First-principles data

When a Si atom (bonded to 4 O at 1.53 to 1.69 Å; 1.5 Å from the defect's centre; 8.0 Å into the amorphous SiO2 from the other interface) at an O dangling bond (backed by one Si) (charge -1; 7.5 Å into the amorphous SiO2 from the interface) in a stack of Si(001) with an overlayer of SiO<sub>2</sub> (model 4) is calculated with r2SCAN ΔSCF on HSE06 geometries (remark: atoms' shifts narrowly missed their lab check; one small model of the interface; the frozen core made Si's shifts 12% too large in test molecules), the ΔBE (Si 2p, same atom, with defect minus without) is -2.82 eV. We ran r2SCAN+rVV10 on a C atom (bonded to 2 H and 2 C; C-C 1.50 to 1.52 Å) of intact adsorbed Ru(EtCp)2 on pristine (0001) facet of β-phase Si<sub>3</sub>N<sub>4</sub> (adsorbed at a surface density of 0.67 × 10¹⁴ per cm²) (remark: the surface is metastable, as it has a lower form; partly dissociated, with a bond stretched by over 18%) and found that its length of the C–H bond is 1.09 Å and its z − z(top heavy atom of the adsorbate-free surface) is 4.5 Å. When interstitial O near the interface of a-SiO<sub>2</sub> on a-InGaZnO<sub>4</sub> (interface model 2) (0.4 Å from interface 2 on the amorphous SiO<sub>2</sub> side, bonded to 2 O when charged +2 and to 1 Si + 2 Zn when charged -2, E<sub>F</sub> at the valence-band top of amorphous InGaZnO<sub>4</sub>, relative to molecular O<sub>2</sub>) is calculated with HSE06 (remark: one site in one model; includes a wider rearrangement of the stack; not checked against measurements), the E<sub>form</sub>(q = -1) is 3.01 eV. We ran HSE06 on r2SCAN geometries on a Ga atom (bonded to 4 O at 1.84 to 1.94 Å) in amorphous indium gallium zinc oxide with an atomic ratio of In:Ga:Zn = 3:2:1 (pristine structure from quench run 3) (remark: such values missed their lab check; a learned potential made the glass) and found that its C_Q (e²qQ/h) of ⁷¹Ga is 13.8 MHz. We ran PBEsol on the band of the C-H stretch of CH3 bonded to Al and Mo (the lower in wavenumber of 2 such; one mode per cell) at the reacting site after the step AlHMe2 → AlMe2* + H* on bare Mo(110) (1.1 nm² cell) (remark: not checked against measurements; the product may have lower forms) and found that its out-of-plane IR intensity per cell is 1.4 km/mol. We ran RPBE//rev-vdW-DF2 on the reaction Ru(cymene)(chd)* → Ru(cyclo[C(CH(CH<sub>3</sub>)<sub>2</sub>)CHCHC(CH<sub>2</sub>)CHCH])(chd)* + H* on Ru(0001) precovered with 5.7 CO per nm² (1.59 nm² cell, chd: 1,3-cyclohexadiene, cymene: p-cymene) (remark: the reactant is unbound in this method, so this means little) and found that its intrinsic activation energy of the surface step, from the adsorbed reactant is 0.81 eV. When an ordered monolayer of the amine C6H7N (R-NH2 → RNH2*, R = phenyl) on bare CoSi2(111), ending in a Si-Co-Si trilayer (molecular coverage 3.28 nm⁻², 2 per periodic cell) is calculated with rev-vdW-DF2 (remark: this kind of calculation missed its lab check; such tilts were far too large; not every molecule is bonded to the surface), the average tail tilt angle from the surface normal is 53 °. When a single In adatom on Pd(100) is calculated with PBEsol, the d<sub>min</sub>(adatom–Pd) at the saddle point of the lowest-energy hopping path is 2.58 Å, the adatom z coordinate at the saddle point of the easiest hop, with the clean surface's topmost atom at z = 0 is 2.16 Å, the q<sub>Bader</sub>(TS), lowest-barrier hop is 0.53 e and the abs(m<sub>s</sub>) of the adatom from Hirshfeld partitioning, saddle point of the lowest-barrier hop is 0.00 μB. We ran LAK on r2SCAN geometries on a Ga atom (bonded to 5 O; 2.46 Å from the defect) at interstitial H (charge +1; as a hydroxyl; nearest metals Zn at 2.3 Å, Zn at 2.4 Å, Ga at 2.5 Å, Zn at 2.6 Å and Ga at 2.7 Å) in amorphous indium gallium zinc oxide with an atomic ratio of In:Ga:Zn = 1:3:6 (remark: such values missed their lab check; a learned potential made the glass) and found that its C_Q (e²qQ/h) of ⁷¹Ga is 13.0 MHz. When an oxygen vacancy close to the interface between SiO<sub>2</sub> and the polar faces of 4H-SiC (model 3) (interface 2, 4H-SiC (000-1) (C face)/amorphous SiO<sub>2</sub>, d = 2.3 Å into the SiO<sub>2</sub>, site bonded to 2 Si atoms) is calculated with HSE06 (remark: one site in one model; one charge is only metastable; this method missed its lab check; includes rebonding), the mass-weighted distortion ΔQ (+2/0) is 9.2 amu^½ Å. We ran r²SCAN on lanthanum-doped Hf<sub>0.5</sub>Zr<sub>0.5</sub>O<sub>2</sub>, antipolar orthorhombic phase (Pbca), 12.5% of cation sites doped, 3.12% of oxygen sites vacant as compensation (film constrained in plane to the (001) net of the polar phase, biaxially strained by 0%, own lowest-energy orientation, alloy modeled by one Hf<sub>14</sub>Zr<sub>14</sub>La<sub>4</sub>O<sub>62</sub> SQS) (remark: not checked against measurements) and found that its ΔE vs. polar Pca21 film is 4.5 meV per formula unit. We ran harmonic transition-state theory on r2SCAN+rVV10//rev-vdW-DF2 on the reaction Rh(CH3)(CO)2* → Rh(CO)2* + CH3* on Rh(100) (remark: the same calculation in rev-vdW-DF2 missed its lab check on barriers) and found that its log10 of the forward rate coefficient in s⁻¹ at 200 °C is 12.4, its log10 of the forward rate coefficient in s⁻¹ at 300 °C is 12.5, its log10 of the forward rate coefficient in s⁻¹ at 400 °C is 12.5 and its log10 of the reverse rate constant in s⁻¹ at 300 °C, per site at unit coverages is 10.5.